Computed values

HgSe (mercury selenide) (space group F-43m), on the lattice of HgS by PBEsol → speed of sound (longitudinal, polycrystalline) 3.350 km/s, transverse wave speed cT in a polycrystalline solid 0.815 km/s, Debye temperature from elastic wave velocities 94.06 K; vs lab value: unstrained HgSe (F-43m): Debye temperature 151 K
YSc2In2N5 (space group R-3m), -2% uniaxial strain along [1-100] by PBEsol → hole effective mass (harmonic mean over directions) 0.421 m0, elastic strain energy 5.025 meV atom⁻¹, tension-positive uniaxial stress -6.358 GPa
HfZrTi2Si4 (space group Pmmm), at 12 GPa by PW91 → near-Fermi-level density of states (DOS, window half-width ≈ 0.2 eV) 0.490 states/eV per atom
B2PSb (space group R3m), at 8 GPa by r2SCAN (remark: without LO-TO splitting) → maximum zone-center phonon frequency (no LO-TO splitting) 813 cm⁻¹